Calculated properties

DFT-PBEsol run on Cs2PbSnI5Br [Pmmm] (remark: doubtful: the cell and its end members may not have kept one structure) finished: excess enthalpy over a mechanical mixture of P4/mmm Cs2PbSnBr6 and P4/mmm Cs2PbSnI6 = 12.72 meV/atom